First-principles data

crystal, case, functional, remark, result
the reaction cyclo[CH2CH2CH2CHCHCH]* → chd* + H* on Si-terminated tetragonal MoSi2(112), "chd: 1,3-cyclohexadiene", harmonic transition-state theory on optB88-vdW//rev-vdW-DF2, "the same calculation in rev-vdW-DF2 missed its lab check on barriers; the barrier may be too low, as DFT didn't follow the whole path", "log10 of the forward rate constant in s⁻¹ at 200 °C 6.2; log10 of the forward rate constant in s⁻¹ at 300 °C 7.6; log10 of the forward rate constant in s⁻¹ at 400 °C 8.6; log10 kb (s⁻¹ per site, unit coverages) at 300 °C 3.6"
"H loss from cyclo[CH(O)CHCH2CH2CHCH]* to the surface, giving cyclo[CH(O)CHCH2CHCHCH]* + H*, on Ir(211)", -, harmonic transition-state theory on optB88-vdW//rev-vdW-DF2, the same calculation in rev-vdW-DF2 missed its lab check on barriers, "log10 of the forward rate constant in s⁻¹ at 200 °C 10.4; log10 of the forward rate constant in s⁻¹ at 300 °C 10.8; log10 of the forward rate constant in s⁻¹ at 400 °C 11.1; log10 kb (s⁻¹ per site, unit coverages) at 300 °C 4.2"
dissociation of adsorbed MoO2Br2 into adsorbed MoOBr2 and O on O-precovered Mo(110) (6.2 O atoms per nm²), 1.12 nm² of surface per periodic cell, harmonic transition-state theory on optB88-vdW//rev-vdW-DF2, "the same calculation in rev-vdW-DF2 missed its lab check on clean surfaces' barriers; the layer rearranges into a higher form than its reference, and a lower one may exist; it may split as it lands; may be too fast, as any rise to the separated fragments isn't counted", log10 of the forward rate constant in s⁻¹ at 200 °C 7.3; log10 of the forward rate constant in s⁻¹ at 300 °C 8.2; log10 of the forward rate constant in s⁻¹ at 400 °C 8.9
reaction RuCp2* → Ru(Cp)* + (Cp)* on Ru(10-11), -, harmonic transition-state theory on rev-vdW-DF2, this method missed its lab check on barriers; the saddle is mainly another motion than the bond's breaking, "log10 of the forward rate constant in s⁻¹ at 200 °C 0.1; log10 of the forward rate constant in s⁻¹ at 300 °C 2.4; log10 of the forward rate constant in s⁻¹ at 400 °C 3.9; log10 kb (s⁻¹ per site, unit coverages) at 300 °C -24.8; log10 of the reaction probability per gas-surface collision at 300 °C -2.3"
dissociation of adsorbed WCl2 into adsorbed WCl and Cl on W(110), -, harmonic transition-state theory on RPBE//rev-vdW-DF2, -, "log10 of the forward rate constant in s⁻¹ at 200 °C 4.8; log10 of the forward rate constant in s⁻¹ at 300 °C 6.3; log10 of the forward rate constant in s⁻¹ at 400 °C 7.3; log10 kb (s⁻¹ per site, unit coverages) at 300 °C 4.9"
cyclo[CCCHCHCH]_ad → CCHCHCHC_ad on the (211) surface of Rh, -, harmonic transition-state theory on r2SCAN+rVV10//rev-vdW-DF2, the same calculation in rev-vdW-DF2 missed its lab check on barriers; the slab's lower magnetic state isn't used, log10 of the forward rate constant in s⁻¹ at 200 °C 9.1; log10 of the forward rate constant in s⁻¹ at 300 °C 9.8; log10 of the forward rate constant in s⁻¹ at 400 °C 10.4; log10(k_rev/s⁻¹) at 300 °C 0.4
surface decomposition of CH2C* to CHC* + H* on the Si termination of NbSi2(10-12), -, harmonic transition-state theory on RPBE//rev-vdW-DF2, -, "log10 of the forward rate constant in s⁻¹ at 200 °C 5.9; log10 of the forward rate constant in s⁻¹ at 300 °C 7.1; log10 of the forward rate constant in s⁻¹ at 400 °C 7.9; log10 kb (s⁻¹ per site, unit coverages) at 300 °C 5.5"
reaction CH2CH* → C2H2* + H* on Ru/Si-terminated CsCl-type RuSi(110), -, harmonic transition-state theory on RPBE//rev-vdW-DF2, -, "log10 of the forward rate constant in s⁻¹ at 200 °C 5.0; log10 of the forward rate constant in s⁻¹ at 300 °C 6.4; log10 of the forward rate constant in s⁻¹ at 400 °C 7.4; log10 kb (s⁻¹ per site, unit coverages) at 300 °C 10.1"
surface decomposition of CHNH2* to CHNH* + H* on the Al termination of RuAl(100), -, harmonic transition-state theory on r2SCAN+rVV10//rev-vdW-DF2, the same calculation in rev-vdW-DF2 missed its lab check on barriers, "log10 of the forward rate constant in s⁻¹ at 200 °C 3.0; log10 of the forward rate constant in s⁻¹ at 300 °C 4.8; log10 of the forward rate constant in s⁻¹ at 400 °C 6.1; log10 kb (s⁻¹ per site, unit coverages) at 300 °C 1.0"
"loss of one O atom from adsorbed HCO to the Al/Co-terminated CoAl(110) surface, leaving CH* and O*", -, harmonic transition-state theory on r2SCAN+rVV10//rev-vdW-DF2, the same calculation in rev-vdW-DF2 missed its lab check on barriers; the slab's lower magnetic state isn't used, "log10 of the forward rate constant in s⁻¹ at 200 °C 7.8; log10 of the forward rate constant in s⁻¹ at 300 °C 8.8; log10 of the forward rate constant in s⁻¹ at 400 °C 9.4; log10 kb (s⁻¹ per site, unit coverages) at 300 °C 1.2"
the reaction CH3CH2CH3* → CH3CH2CH2* + H* on Al/Ir-terminated IrAl(110), -, harmonic transition-state theory on RPBE//rev-vdW-DF2, "the reactant is unbound in this method, so this means little", log10 of the forward rate constant in s⁻¹ at 200 °C 4.5; log10 of the forward rate constant in s⁻¹ at 300 °C 5.9; log10 of the forward rate constant in s⁻¹ at 400 °C 6.8
H2O* -> OH* + H* on γ-TiAl(110) with Al termination, -, harmonic transition-state theory on RPBE//rev-vdW-DF2, -, "log10 of the forward rate constant in s⁻¹ at 200 °C 8.3; log10 of the forward rate constant in s⁻¹ at 300 °C 8.9; log10 of the forward rate constant in s⁻¹ at 400 °C 9.3; log10 kb (s⁻¹ per site, unit coverages) at 300 °C 0.7; log10 of the reaction probability per gas-surface collision at 300 °C -3.9"
reaction Ti(CH3CH(CH3)O)4(NH3)* → Ti(CH3CH(CH3)OH)(CH3CH(CH3)O)3(NH2)* on N/Ti-terminated TiN(100), -, harmonic transition-state theory on r2SCAN+rVV10//rev-vdW-DF2, "the same calculation in rev-vdW-DF2 missed its lab check on barriers; only an estimate, as no saddle converged", log10 of the forward rate constant in s⁻¹ at 200 °C -0.8; log10 of the forward rate constant in s⁻¹ at 300 °C 1.6; log10 of the forward rate constant in s⁻¹ at 400 °C 3.4; log10(k_rev/s⁻¹) at 300 °C 7.0
surface decomposition of CH3NH2* to CH2NH2* + H* on the Si termination of TaSi2(10-12), -, harmonic transition-state theory on optB88-vdW//rev-vdW-DF2, the same calculation in rev-vdW-DF2 missed its lab check on barriers, "log10 of the forward rate constant in s⁻¹ at 200 °C -1.6; log10 of the forward rate constant in s⁻¹ at 300 °C 0.8; log10 of the forward rate constant in s⁻¹ at 400 °C 2.5; log10 kb (s⁻¹ per site, unit coverages) at 300 °C -1.6; log10 of the reaction probability per gas-surface collision at 300 °C -7.7"
the reaction CH2NH* → CH2N* + H* on Al/Ni-terminated NiAl(110), -, harmonic transition-state theory on rev-vdW-DF2, this method missed its lab check on barriers, "log10 of the forward rate constant in s⁻¹ at 200 °C 4.7; log10 of the forward rate constant in s⁻¹ at 300 °C 6.3; log10 of the forward rate constant in s⁻¹ at 400 °C 7.4; log10 kb (s⁻¹ per site, unit coverages) at 300 °C 2.0; log10 of the reaction probability per gas-surface collision at 300 °C -1.8"
the reaction SiF2CH3* → SiFCH3* + F* on Si-terminated IrSi(011) (axes b < a < c), -, harmonic transition-state theory on r2SCAN+rVV10//rev-vdW-DF2, the same calculation in rev-vdW-DF2 missed its lab check on barriers, "log10 of the forward rate constant in s⁻¹ at 200 °C 11.5; log10 of the forward rate constant in s⁻¹ at 300 °C 11.7; log10 of the forward rate constant in s⁻¹ at 400 °C 11.8; log10 kb (s⁻¹ per site, unit coverages) at 300 °C 6.2"
the reaction Ti(CH3CH(CH3)O)* → Ti(CH3C(CH3)O)* + H* on Si-terminated C54-TiSi2(111), -, harmonic transition-state theory on RPBE//rev-vdW-DF2, "the barrier may be too low, as DFT didn't follow the whole path; the saddle is mainly another motion than the bond's breaking", "log10 of the forward rate constant in s⁻¹ at 200 °C 0.1; log10 of the forward rate constant in s⁻¹ at 300 °C 2.4; log10 of the forward rate constant in s⁻¹ at 400 °C 4.0; log10 kb (s⁻¹ per site, unit coverages) at 300 °C 9.4"
SiCl2* dissociation to SiCl* + Cl* over Si-terminated TiSi(210) (lattice constants b < c < a), -, harmonic transition-state theory on rev-vdW-DF2, this method missed its lab check on barriers, "log10 of the forward rate constant in s⁻¹ at 200 °C 11.4; log10 of the forward rate constant in s⁻¹ at 300 °C 11.7; log10 of the forward rate constant in s⁻¹ at 400 °C 11.8; log10 kb (s⁻¹ per site, unit coverages) at 300 °C 11.4; log10 of the reaction probability per gas-surface collision at 300 °C 0.0"
reaction CuCl* + Al* → AlCl* + Cu* on Al-terminated θ-CuAl2(001) precovered with 15.7 Al per nm², 1.46 nm² of surface per periodic cell, harmonic transition-state theory on RPBE//rev-vdW-DF2, "the surface itself rearranges; an adsorbed state may be short-lived; it may split as it lands; the barrier may be too low, as DFT didn't follow the whole path; only an estimate, as no saddle converged", log10 of the forward reaction rate per site in s⁻¹ at unit coverages and 200 °C 8.4; log10 of the forward reaction rate per site in s⁻¹ at unit coverages and 300 °C 9.1; log10 of the forward reaction rate per site in s⁻¹ at unit coverages and 400 °C 9.7
dissociation of adsorbed Al(CH3)I2 into adsorbed Al(CH3)I and I on Cu(111), -, harmonic transition-state theory on r2SCAN+rVV10//rev-vdW-DF2, the same calculation in rev-vdW-DF2 missed its lab check on barriers, log10 of the forward rate constant in s⁻¹ at 200 °C 12.3; log10 of the forward rate constant in s⁻¹ at 300 °C 12.3; log10 of the forward rate constant in s⁻¹ at 400 °C 12.4; log10 of the reaction probability per gas-surface collision at 300 °C 0.0
SiH2OC(CH3)(CHC(CH3)(O))* → SiH2* + acac* on Ni(111), acac: acetylacetonate, harmonic transition-state theory on r2SCAN+rVV10//rev-vdW-DF2, the same calculation in rev-vdW-DF2 missed its lab check on barriers; the saddle has no imaginary mode on a rigid slab, "log10 of the forward rate constant in s⁻¹ at 200 °C 7.9; log10 of the forward rate constant in s⁻¹ at 300 °C 8.8; log10 of the forward rate constant in s⁻¹ at 400 °C 9.4; log10 kb (s⁻¹ per site, unit coverages) at 300 °C 9.9"
reaction 2 NH2* → NH3* + NH* on Mo/N-terminated β-Mo2N(001), -, harmonic transition-state theory on r2SCAN+rVV10//rev-vdW-DF2, "the same calculation in rev-vdW-DF2 missed its lab check on barriers; the barrier may be too low, as DFT didn't follow the whole path", log10 of the forward reaction rate per site in s⁻¹ at unit coverages and 200 °C 6.6; log10 of the forward reaction rate per site in s⁻¹ at unit coverages and 300 °C 7.7; log10 of the forward reaction rate per site in s⁻¹ at unit coverages and 400 °C 8.5
the reaction NO* → N* + O* on N-terminated ε-TaN(10-11), -, harmonic transition-state theory on r2SCAN+rVV10//rev-vdW-DF2, the same calculation in rev-vdW-DF2 missed its lab check on barriers, "log10 of the forward rate constant in s⁻¹ at 200 °C 10.4; log10 of the forward rate constant in s⁻¹ at 300 °C 10.8; log10 of the forward rate constant in s⁻¹ at 400 °C 11.2; log10 kb (s⁻¹ per site, unit coverages) at 300 °C -15.1"
SiCl* + H* → HCl* + Si* on the mixed cobalt–silicon-terminated (100) surface of CoSi, -, harmonic transition-state theory on rev-vdW-DF2, this method missed its lab check on barriers, "log10 of the forward reaction rate per site in s⁻¹ at unit coverages and 200 °C 2.7; log10 of the forward reaction rate per site in s⁻¹ at unit coverages and 300 °C 4.5; log10 of the forward reaction rate per site in s⁻¹ at unit coverages and 400 °C 5.8; log10 kb (s⁻¹ per site, unit coverages) at 300 °C 12.1"
the reaction SiF* → F* + Si* on Si-terminated tetragonal WSi2(112), -, harmonic transition-state theory on optB88-vdW//rev-vdW-DF2, the same calculation in rev-vdW-DF2 missed its lab check on barriers; the surface itself rearranges, "log10 of the forward rate constant in s⁻¹ at 200 °C 6.0; log10 of the forward rate constant in s⁻¹ at 300 °C 7.3; log10 of the forward rate constant in s⁻¹ at 400 °C 8.1; log10 kb (s⁻¹ per site, unit coverages) at 300 °C 1.3"
the reaction CHNC(CH3)NC* → CNC(CH3)NC* + H* on Co(0001), -, harmonic transition-state theory on RPBE//rev-vdW-DF2, -, "log10 of the forward rate constant in s⁻¹ at 200 °C 13.0; log10 of the forward rate constant in s⁻¹ at 300 °C 13.1; log10 of the forward rate constant in s⁻¹ at 400 °C 13.1; log10 kb (s⁻¹ per site, unit coverages) at 300 °C 5.4"
surface decomposition of N(CH3)2* to CH3NCH2* + H* on the Si termination of NiSi2(111), -, harmonic transition-state theory on r2SCAN+rVV10//rev-vdW-DF2, the same calculation in rev-vdW-DF2 missed its lab check on barriers, "log10 of the forward rate constant in s⁻¹ at 200 °C 3.2; log10 of the forward rate constant in s⁻¹ at 300 °C 4.8; log10 of the forward rate constant in s⁻¹ at 400 °C 6.0; log10 kb (s⁻¹ per site, unit coverages) at 300 °C 9.5"
"loss of one I atom from adsorbed AlBrI3 to the Al/Sc-terminated Al3Sc(111) surface, leaving AlBrI2* and I*", -, harmonic transition-state theory on rev-vdW-DF2, this method missed its lab check on barriers, "log10 of the forward rate constant in s⁻¹ at 200 °C 10.4; log10 of the forward rate constant in s⁻¹ at 300 °C 10.8; log10 of the forward rate constant in s⁻¹ at 400 °C 11.0; log10 kb (s⁻¹ per site, unit coverages) at 300 °C 2.4"